Computed values

1. interstitial hydrogen near the interfaces of SiO2 with the two polar faces of Al0.25Ga0.75N, a-SiO2, 3.6 Å from interface 1 on metal-polar Al0.25Ga0.75N(0001), 1 O neighbours for q = +1, 1 Si neighbours for q = -1: HSE06 hybrid DFT (remark: one site in one model; a metastable level; the defect moves or rebonds away from this site; not converged with the cell's size; this method missed its lab check) Fermi level position above the Al0.25Ga0.75N VBM where the stable charge state changes between 0 and -1 1.42 eV, (0/-1) charge transition level below the CBM of Al0.25Ga0.75N 2.30 eV, (0/-1) charge transition level above the VBM of amorphous SiO2 2.43 eV, trap level (0/-1) below EC of a-SiO2 5.04 eV
2. TaN (Fm-3m), suspended (100)-oriented film, 0.44 nm in thickness,, thickness of 2 atomic planes: PBEsol on rescaled r2SCAN geometries (remark: not checked against measurements) energy per atom relative to the bulk crystal at 0 K 0.360 eV/atom, surface excess energy based on nominal area at 0 K 1.21 J m⁻²
3. hydroxyl-terminated hexagonal La2O3(0001) with a surface OH density of 10.0 nm⁻², O atom (in C2H3O2; bonded to C, and to La of the surface; accepting an H bond from O) of the adsorbed product of the step OH* + AcOH → OAc* + H2O, adsorbed at an areal density of 0.83/nm²: PBEsol ΔSCF on r2SCAN+rVV10 geometries (remark: its lab check passed, but had no case like this; one of several forms of this termination; the surface is metastable, as it has a lower form; the product may have lower forms; a little less sure, as it converged slowly) O 1s binding energy (referenced to the vacuum level of the adsorbate-free surface, calibrated to one measured line) 535.74 eV
4. bare Ir(111), surface Ir atom (bonded to 9 Ir, and to N of the adsorbate; 0.1 Å above the adsorbate-free surface's top heavy atom) beside intact adsorbed HNEtMe, coverage 0.98 per nm²: RPBE ΔSCF on r2SCAN+rVV10 geometries (remark: its lab check passed, but had no case like this) Ir 4f7/2 BE (vs. EF, one-point calibration to experiment) 60.66 eV, Ir 4f7/2 relative binding energy (substrate line set to zero) -0.15 eV
5. short-circuited capacitor of tetragonal P4mm BaTiO3(001) with Ru-terminated RuAl(001) electrodes, abrupt interfaces, CsCl-type RuAl strained to match a single-domain, TiO2-terminated film of 17 cation planes: PBEsol in Quantum ESPRESSO on r2SCAN+rVV10 geometries (remark: the same calculation in HSE06 missed its lab check; the electrode is strained by up to 5.9%; carriers spilled into the film in r2SCAN+rVV10, so barriers and fields reflect a pinned band edge, not the interface) electron Schottky barrier height with polarization pointing away from the interface 0.45 eV, n-type SBH (polarization into the interface) -0.17 eV, hole barrier height for polarization directed away from the interface 1.36 eV, Schottky barrier for holes ΦBp (P toward the contact) 1.98 eV
6. single Zr adatom at a close-packed step on the V(110) surface: RPBE (remark: the same calculation in r2SCAN+rVV10 missed its lab check on barriers; the saddle is unconfirmed) migration barrier along the step bottom, by hopping 0.232 eV
7. m-HfO2, C-Si pair (C_O–Si_Hf), O site surrounded by 4 Hf atoms averaging 2.20 Å away, m_tot(q = -1) = 1 μB, m_tot(q = -2) = 0 μB: DD-r2SCAN (remark: one charge is never the lowest (negative U); the host also self-traps holes; such values missed their lab check) emission linewidth at 0 K for hole capture by the -2 charge state 0.52 eV
8. amorphous In-Ga-O with In:Ga = 1:2, Ga atom (bonded to 5 O; 3.82 Å from the defect) at interstitial H (charge +1; as a hydroxyl; nearest metals Ga at 2.5 Å, Ga at 2.7 Å, Ga at 2.7 Å, In at 2.7 Å and Ga at 3.3 Å): HSE06 on r2SCAN geometries (remark: such values missed their lab check; a learned potential made the glass) ⁷¹Ga quadrupolar coupling constant C_Q -18.3 MHz
9. Ru(0001), with a quarter layer of O in hcp hollows (2×2), band of the symmetric C-H stretch of CH3 bonded to Ru (one mode per cell) at the reacting site after the step InMe3 → InMe2* + Me*, 1.0 nm² cell: DFT (PBEsol) (remark: not checked against measurements; another conformer than in r2SCAN+rVV10; the product may have lower forms) IR intensity per cell from the dynamic dipole normal to the surface 14 km/mol
10. amorphous In-Zn oxide (In:Zn = 1:1), O atom (bonded to 1 In and 3 Zn; 2.98 Å from the defect) at an O vacancy (charge +2; the missing O was bonded to 4 In; nearest metals In at 2.2 Å, In at 2.3 Å, In at 2.4 Å, In at 2.8 Å and Zn at 3.2 Å): HSE06 on r2SCAN geometries (remark: such values missed their lab check; a learned potential made the glass) ¹⁷O quadrupole coupling C_Q (eQV_zz/h) -1.07 MHz
11. V_Ga near the HfO2/GaN(0001) interface, interface 2: N-polar GaN(000-1) against HfO2, site 4.2 Å into GaN with 4 N neighbours: HISS (remark: one site in one model; the defect moves or rebonds away from this site; includes a wider rearrangement of the stack; the same calculation in HSE06 missed its lab check) U_eff (q = +2) 0.17 eV
12. Ni2Al3 (P-3m1), (11-20) cleavage, D5₁₃ (Ni2Al3 prototype), 2.00 Å interplanar cut, mixed Ni-Al termination on both sides: r2SCAN+rVV10 on r2SCAN geometries (remark: not checked against measurements) Griffith work of fracture after relaxation in a 1×1 in-plane cell (both fracture surfaces together) 4.19 J m⁻², unrelaxed work of separation (both surfaces combined) 4.27 J m⁻², σ_max of the rigid traction–separation curve (estimated at the r²SCAN peak position) 27.3 GPa
13. t-HfO2 (P42/nmc) with 1.56% C on the anion sites and 1.56% compensating O vacancies (per O site), Hf32CO62 cell at its equilibrium lattice parameters: DFT (PBEsol) (remark: not checked against measurements; the tetragonal cell is distorted, and is tetragonal only on average) smallest of the three pseudocubic lattice parameters 5.061 Å, median of the three pseudocubic lattice parameters 5.091 Å, longest edge of the pseudocubic cell 5.152 Å
14. 4H-SiC(11-20) with 0.9 HBr nm⁻² adsorbed on the initially clean surface, A = 1.07 nm² per surface cell: r2SCAN+rVV10 avg. Bader partial charge prior to modification, surface Si binding 1 added Br 2.76 e, mean Bader charge of surface Si bonded to 1 added Br, after modification 2.88 e, mean Si–C back-bond length before modification, for back bonds that stay intact, surface Si bonded to 1 of the added Br 1.796 Å, ⟨d(Si–C)⟩ of the intact back bonds after modification for surface Si bonded to 1 of the added Br atoms 1.865 Å
15. a-In–Ga–Zn–O with cation ratio In:Ga:Zn = 2:3:1, O atom (bonded to 2 Ga and 1 Zn at 1.83 to 1.97 Å), quenched sample no. 4, free of defects: LAK on r2SCAN geometries (remark: such values missed their lab check; a learned potential made the glass) ¹⁷O quadrupole coupling C_Q (eQV_zz/h) 3.98 MHz
16. SiCl4 on the Si-terminated tetragonal WSi2(112) surface at an initial N coverage of 7.2 atoms/nm², lateral cell area: 1.24 nm²: rev-vdW-DF2 (remark: the surface itself rearranges) longest Cl–Si bond in the adsorbed species 2.05 Å